First-principles data

Compound; Symmetry; Functional; Remark; Result
Rb₃YNp₂Se₆; C2/m, monoclinic; HSE06 hybrid DFT; -; computed band gap 1.67 eV
LiSnS₂; R3̄m, rhombohedral; r2SCAN meta-GGA; -; "colour CIELAB (L*) 59; colour CIELAB (a*) -5; colour CIELAB (b*) -5; colour CIELAB (C*) 7"
U3TiSb5; P63/mcm; r2SCAN+rVV10; -; volume 25.2 Å³/atom
HfAu₂; I4/mmm, tetragonal; r2SCAN meta-GGA; -; energy of formation -0.60 eV/atom
Sc₂HfPd₅; Pbam, orthorhombic; r2SCAN meta-GGA; -; "field gradient Vzz (Sc) 0.40 ×10²¹ V/m²; field gradient's asymmetry (Sc) 0.36; quadrupole coupling size (Sc) 2.13 MHz; highest NQR line (Sc) 0.450 MHz; field gradient Vzz (Hf) -16.7 ×10²¹ V/m²; field gradient's asymmetry (Hf) 0.65"
Ca₂LaYTe₄; P2/m, monoclinic; r2SCAN+rVV10; -; "states at the Fermi level per eV per atom of its element (Ca 3d) 0.29; states at the Fermi level per eV per atom of its element (La 5d) 1.13; states at the Fermi level per eV per atom of its element (La 4f) 0.18; states at the Fermi level per eV per atom of its element (Y 4d) 1.23; states at the Fermi level per eV per atom of its element (Te 5s) 0.004; states at the Fermi level per eV per atom of its element (Te 5p) 0.068"
Ca₃Ir; Pnma, orthorhombic; r2SCAN meta-GGA; -; "states at the Fermi level per eV per atom of its element (Ca 3d) 0.28; states at the Fermi level per eV per atom of its element (Ir 5d) 0.22"
Ca2PtCu3Ga4; P-4m2; r2SCAN meta-GGA; metallic, and in good metals electrons carry most of the heat; "bulk over shear modulus 2.59; longitudinal sound speed 4.30 km/s; transverse sound speed 2.17 km/s; mean sound speed 2.43 km/s; Debye temperature 278 K; minimum lattice thermal conductivity 0.71 W/(m K)"
C₂₄H₂₆N₄O₆S₂; P1̄, triclinic; r2SCAN+rVV10; -; "bulk over shear modulus 2.86; longitudinal sound speed 3.62 km/s; transverse sound speed 1.76 km/s; mean sound speed 1.98 km/s; Debye temperature 281 K; minimum lattice thermal conductivity 0.90 W/(m K)"
Ca₈Pd₂Pt; Cm, monoclinic; r2SCAN meta-GGA; -; "field gradient Vzz (Pd) -7.84 ×10²¹ V/m²; field gradient's asymmetry (Pd) 0.42; quadrupole coupling size (Pd) 125 MHz; highest NQR line (Pd) 36.4 MHz"
Hf₃V₃N; Fd3̄m, cubic; r2SCAN meta-GGA; -; states at the Fermi level 0.81 per eV per atom
La₈CoCu₂; C2/m, monoclinic; r2SCAN meta-GGA; -; net moment 0.10 μB/atom
CaEu₂TaO₆; P2₁/c, monoclinic; r2SCAN meta-GGA; -; "quadrupole coupling size (Ta) 477 MHz; highest NQR line (Ta) 92.8 MHz"
Ta6AlSb; Pm-3; r2SCAN meta-GGA; metallic, and in good metals electrons carry most of the heat; "bulk over shear modulus 3.70; longitudinal sound speed 4.28 km/s; transverse sound speed 1.91 km/s; mean sound speed 2.15 km/s; Debye temperature 245 K; minimum lattice thermal conductivity 0.66 W/(m K)"
Sc₂HfRh₃Si₃; Amm2, orthorhombic; r2SCAN meta-GGA; -; "electrons per atom (filled shells, Sc 3d) 1.9; band centre from the Fermi level (filled shells, Sc 3d) -2.39 eV; electrons per atom (filled shells, Hf 5d) 3.0; band centre from the Fermi level (filled shells, Hf 5d) -2.88 eV; electrons per atom (filled shells, Rh 4d) 8.3; band centre from the Fermi level (filled shells, Rh 4d) -3.17 eV"
Y6GaSb2; P-62m; r2SCAN+rVV10; -; net moment 0.66 μB/atom
ZrRuZn₁₁; C2/m, monoclinic; r2SCAN meta-GGA; -; "wavelength (dip in reflectance) 440 nm; reflectance (dip in reflectance) 52 %"
Mg₂AgIn; Pmm2, orthorhombic; r2SCAN meta-GGA; -; "unscreened plasma energy of free electrons 6.59 eV; least unscreened plasma energy over polarisations 5.95 eV; lowest plasmon 10.82 eV; plasmonic quality −ε1/ε2 at 633 nm 0.99; sunlight absorbed by an opaque piece 21 %; daylight through a 10 nm film 17 %"
La₄GeCBi; Cmcm, orthorhombic; r2SCAN meta-GGA; -; "plasma frequency 1.99 eV; rms Fermi velocity 3.18 ×10⁵ m/s; resistivity times mean free path 41.9 ×10⁻¹⁶ Ω m²; lowest plasma frequency 1.34 eV; highest plasma frequency 2.40 eV; resistivity times mean free path along best axis 28.9 ×10⁻¹⁶ Ω m²"
Au10ZnIn6; C2/m; r2SCAN meta-GGA; -; "electrons per atom (filled shells, Au 5d) 9.7; band centre from the Fermi level (filled shells, Au 5d) -4.78 eV; electrons per atom (filled shells, Zn 3d) 10; band centre from the Fermi level (filled shells, Zn 3d) -7.73 eV; electrons per atom (filled shells, In 5s) 1.4; band centre from the Fermi level (filled shells, In 5s) -5.73 eV"
EuPdPb2; Cmcm; r2SCAN meta-GGA; -; sizes of spin moments (with spin-orbit coupling, Eu) 6.83 μB
Rb₂PbBr₄; Pbam, orthorhombic; r2SCAN+rVV10; -; bulk modulus 17 GPa
Y2RuRhZn; Imm2; r2SCAN meta-GGA; -; "electrons per atom (filled shells, Y 4d) 2.0; band centre from the Fermi level (filled shells, Y 4d) -2.25 eV; electrons per atom (filled shells, Ru 4d) 7.7; band centre from the Fermi level (filled shells, Ru 4d) -1.77 eV; electrons per atom (filled shells, Rh 4d) 8.5; band centre from the Fermi level (filled shells, Rh 4d) -2.37 eV"
Hg₆SnP₄Cl₆; P2₁3, cubic; r2SCAN meta-GGA; -; energy of formation -0.61 eV/atom
Sc₄SiSe₃; I4/mmm, tetragonal; r2SCAN meta-GGA; -; "reflectance (450 nm) 34 %; reflectance (550 nm) 34 %; reflectance (633 nm) 33 %; reflectance (650 nm) 33 %"
LiAgRuBr6; P-31c; r2SCAN+rVV10; -; net moment 0.00 μB/atom
Ti₇As₄; C2/m, monoclinic; r2SCAN meta-GGA; -; computed band gap 0.00 eV
Cs₂CaMgAs₂; P4̄m2, tetragonal; r2SCAN+rVV10; -; "field gradient Vzz (Cs) 1.52 ×10²¹ V/m²; field gradient's asymmetry (Cs) 0.35; quadrupole coupling size (Cs) 0.126 MHz; highest NQR line (Cs) 0.027 MHz; field gradient Vzz (Ca) 1.63 ×10²¹ V/m²; field gradient's asymmetry (Ca) 0.00"
Hf₂Pt₉Ge; P4/mmm, tetragonal; r2SCAN meta-GGA; -; "nearest neighbours (Hf–Pt) 2.81 Å; nearest neighbours (Pt–Ge) 2.81 Å; nearest neighbours (Pt–Pt) 2.81 Å"
SrLaSn; P63/mmc; r2SCAN meta-GGA; metallic, and in good metals electrons carry most of the heat; "bulk over shear modulus 2.06; longitudinal sound speed 3.39 km/s; transverse sound speed 1.84 km/s; mean sound speed 2.05 km/s; Debye temperature 189 K; minimum lattice thermal conductivity 0.38 W/(m K)"
Sr₄Cu₂O₇; P2₁/c, monoclinic; r2SCAN meta-GGA; -; elastic constant (C46) -6.0 GPa
MgPd₅In₂; I4/mmm, tetragonal; r2SCAN meta-GGA; -; "unscreened plasma energy of free electrons 6.12 eV; least unscreened plasma energy over polarisations 5.05 eV; plasmonic quality −ε1/ε2 at 633 nm 0.73; sunlight absorbed by an opaque piece 32 %; daylight through a 10 nm film 37 %; width of hyperbolic range 0.00 eV"